Computed values

harmonic free energies on rev-vdW-DF2 predicts that an adlayer of atomic H on Co/Si-terminated CoSi2(110) (1.21 nm² cell) (remark: not checked against measurements; rough, and ignores reactions) has an equilibrium coverage (200 °C, under 10 Pa of H2) of 0.0 per nm², an equilibrium coverage (300 °C, under 10 Pa of H2) of 0.0 per nm² and an equilibrium coverage (400 °C, under 10 Pa of H2) of 0.0 per nm². r2SCAN ΔSCF on r2SCAN+rVV10 geometries predicts that a C atom (in C3H7Cl2Si; bonded to 2 H, C and Si) of the adsorbed product of the step O-H* + Si(nPr)Cl3 → O-Si(nPr)Cl2* + HCl on hydroxylated monoclinic HfO2 (-111) facet with 2.3 terminal OH and 2.3 μ-OH groups per nm² (surface coverage 0.76 nm⁻²) (remark: its lab check passed, but had no case like this; the product may have lower forms) has a core-level C 1s binding energy (from the vacuum level of the adsorbate-free surface, calibrated to one measured line) of 288.47 eV. ωB97X-D3(BJ) predicts that gaseous CoF2Cl⁺ (sextet, cation of: chlorodifluorocobalt) (remark: a ground state's spin is unsure) has a zero-point energy of 0.135 eV. DFT (r2SCAN) predicts that an O atom (bonded to 2 In and 2 Zn; 3.45 Å from the defect) at interstitial H (charge +1; as a hydroxyl; nearest metals In at 2.3 Å, In at 2.5 Å, In at 2.6 Å, Ga at 2.6 Å and In at 3.2 Å) in amorphous In-Ga-Zn oxide (In:Ga:Zn = 5:1:3) (remark: not checked against measurements; a learned potential made the glass; without the cell's charged background, about 0.2 eV higher per unit of positive charge; with the core hole its sign may differ) has an initial-state O 1s binding-energy shift (relative to its element's mean in the defect-free film) of -0.17 eV and an initial-state O 1s binding-energy shift (relative to the same atom without the defect) of 0.01 eV. CCSD(T)//ωB97X-D3(BJ) gives the dissociative attachment of a free electron to WH2F (gas phase, products WHF⁻ and H) (remark: not checked against measurements; a ground state's spin is unsure) a thermochemical threshold energy at 0 K of 1.76 eV. PBE0-D3(BJ)//ωB97X-D3(BJ) predicts that the gas-phase ion-pair dissociation e⁻ + IrH(CO)3 → Ir(CO)3⁺ + H⁻ + e⁻ (remark: not checked against measurements) has a thermochemical threshold energy at 0 K of 10.43 eV. r2SCAN molecular dynamics predicts that one impact of a neutral 56 eV Ar atom on graphite(0001) slab (normally incident on a substrate at 0 K, aimed 0.1 Å off the center of the widest hollow among the outermost atoms, along a line 1.32 and 1.36 Å from two top-layer carbon atoms, depths from the outermost substrate atom, negative on the vacuum side) (remark: one trajectory, not a mean) has a distance from the projectile to its nearest atom (at 37.3 fs) of 2.33 Å, a distance from the projectile to its nearest atom (at 78.1 fs) of 2.29 Å, a distance from the projectile to its nearest atom (at 105.5 fs) of 2.82 Å, a distance from the projectile to its nearest atom (at 116.1 fs) of 2.95 Å, a distance from the projectile to its nearest atom (at 127 fs) of 2.88 Å and a distance from the projectile to its nearest atom (at 148.8 fs) of 3.62 Å. harmonic transition-state theory on RPBE//rev-vdW-DF2 gives cyclo[CH2CH2CH2CH2CH2CH2CH2CH2]* → cyclo[CH2CH2CH2CH2CH2CH2CH2CH]* + H* on Rh(211) a log10 of the backward rate constant in s⁻¹ (300 °C, per site at unit coverages) of 8.3 and a log10 of the reaction probability per collision from the gas (300 °C) of -11.2. ωB97M-V without VV10//ωB97X-D3(BJ) predicts that gaseous AlH2(OSiH3) (name: dihydrido(siloxo)aluminium) has a dipole moment of 0.45 D. r2SCAN+rVV10 predicts that titanium-doped HfO2 in the polar Pca2_1 phase, Ti on 6.25% of cation sites ((111) layer biaxially strained by -2%, one Hf30Ti2O64 quasirandom cell, no configurational averaging) (remark: not checked against measurements) has a mean static permittivity (at fixed strain) of 21.3, a static permittivity normal to the film (at fixed strain) of 23.0, a mean optical permittivity of 4.89, a static permittivity along the long axis a (at fixed strain) of 19.1, a static permittivity along b (at fixed strain) of 23.0 and a static permittivity along the polar axis c (at fixed strain) of 21.9. HSE06 on r2SCAN+rVV10 geometries predicts that vacancy-compensated Co-doped Hf0.5Zr0.5O2 (monoclinic, P21/c) with 6.25% Co on cation sites and 3.12% vacancies on O sites (unstressed, disorder represented by a single Hf15Zr15Co2O62 quasirandom cell) (remark: not checked against measurements) has a theoretical band gap (counting any defect levels) of 4.40 eV. HSE06 ΔSCF on r2SCAN+rVV10 geometries gives a surface Si atom (bonded to 3 Si, and to B of the adsorbate; level with the adsorbate-free surface's top heavy atom) beside the adsorbed product of the step Si-H* + B2H6 → Si-B2H5* + H2 on Si(100)-(2×1) with the dangling bond of every dimer atom saturated by one H (surface coverage 0.85 nm⁻²) (remark: its lab check passed, but had no case like this; the product may have lower forms) a core-level Si 2p3/2 binding energy (from the vacuum level of the adsorbate-free surface, calibrated to one measured line) of 103.95 eV and a core-level Si 2p3/2 binding-energy shift (relative to the substrate's own line) of 0.03 eV.